First-principles data

- AlAg2AuSc4 (No. 166): r2SCAN+SOC formation enthalpy -0.52 eV per atom
- ordered Ga0.25Al0.75Sb0.25P0.25As0.5 (No. 44), ordered, space group Imm2, 100% unlike pairs: PBEsol formation enthalpy -0.33 eV per atom
- ordered Sr1.5Ca1.5Sn5 (No. 5): PET-OMat-S (machine-learned potential) formation enthalpy -0.54 eV per atom
- SnNiPd (No. 129): HSE06 formation enthalpy -0.45 eV per atom
- MoTi5 (No. 38): vdW-DF2 (remark: doubtful: it includes the strain energy of another functional's geometry) formation enthalpy 0.02 eV per atom
- AgCs2Br7 (No. 139): PBEsol formation enthalpy -1.00 eV per atom
- Pt4WS7Se3 (No. 156): PET-OMat-S (machine-learned potential) (remark: doubtful: it includes the strain energy of another functional's geometry) formation enthalpy -0.34 eV per atom
- SnNi6Cr (No. 123): MACE-MPA-0 (machine-learned potential) formation enthalpy -0.09 eV per atom
- Zr2V3Cr (R-3m): PET-OMat-S (machine-learned potential) formation enthalpy 0.00 eV per atom
- W3Ag (No. 225): LDA formation enthalpy 0.65 eV per atom
- BiCa3O6 (No. 148): PBEsol formation enthalpy -2.12 eV per atom
- Al8Cu3NiRu4 (No. 38): PET-OMat-S (machine-learned potential) formation enthalpy -0.54 eV per atom
- Al2CaTe4 (No. 111): PBEsol formation enthalpy -0.62 eV per atom
- Sc3CP (No. 63): r2SCAN formation enthalpy -1.08 eV per atom
- CoPt2RuGe2 (No. 187): MS1 (remark: doubtful: it includes the strain energy of another functional's geometry) formation enthalpy -0.15 eV per atom
- ZnRbCsH4 (No. 63): PET-OMat-S (machine-learned potential) formation enthalpy -0.10 eV per atom
- InGe2Te3 (No. 71): PET-OMat-S (machine-learned potential) formation enthalpy -0.16 eV per atom
- Al2V2FeMn3 (No. 69): AM05 (remark: doubtful: it includes the strain energy of another functional's geometry) formation enthalpy -0.31 eV per atom
- TaSr6O8 (No. 225): HSE06 (remark: doubtful: it includes the strain energy of another functional's geometry) formation enthalpy -2.83 eV per atom
- Ta6Nb2HfC6 (No. 71): OFR2 (remark: doubtful: it includes the strain energy of another functional's geometry) formation enthalpy -0.69 eV per atom
- Al5PtNi2Co2 (No. 10): r2SCAN+rVV10 (remark: doubtful: it includes the strain energy of another functional's geometry) formation enthalpy -0.68 eV per atom
- SrGeZnSb2 (Cmc21): PET-MAD-S 1.6 (machine-learned potential) formation enthalpy -0.40 eV per atom
- NiTi4 (No. 87): r2SCAN formation enthalpy -0.13 eV per atom
- Li6Ni (No. 166): RPA@r2SCAN formation enthalpy 0.09 eV per atom
- IrMnLaP2 (No. 22): SOGGA (remark: doubtful: it includes the strain energy of another functional's geometry) formation enthalpy -1.05 eV per atom
- Al2ZnGeO6 (No. 187): MACE-MPA-0 (machine-learned potential) formation enthalpy -2.11 eV per atom
- Au5Si (No. 12): PBEsol formation enthalpy 0.01 eV per atom
- Zn4FeSc2Ge2 (No. 139): PBEsol formation enthalpy -0.33 eV per atom
- SrVNiAs2 (I-4m2): r2SCAN formation enthalpy -0.85 eV per atom
- LuSbO4 (No. 13): SevenNet-l3i5 (machine-learned potential) formation enthalpy -2.42 eV per atom
- Ni4CaSb2 (No. 166): PBEsol formation enthalpy -0.38 eV per atom
- C6H23N3NiO7Se (P-1): vdW-DF-cx (remark: doubtful: it includes the strain energy of another functional's geometry) formation enthalpy -0.47 eV per atom